Calculated properties

NbY3O7 (C2221, No. 20) / r2SCAN / C11 183 GPa / C12 76.4 GPa / C13 107 GPa / C22 292 GPa / C23 110 GPa / C33 308 GPa
Cu2Al2Te3S (C2) / r²SCAN+rVV10 and r²SCAN / C46 0.1 GPa
La15GdO24 (C2) / r²SCAN and HSE06 / C11 181 GPa / C12 96.2 GPa / C13 81.9 GPa / C22 165 GPa / C23 98.0 GPa / C33 183 GPa
Cr4FeMgO8 (Cm, No. 8) / r²SCAN+U and HSE06 / C46 24.7 GPa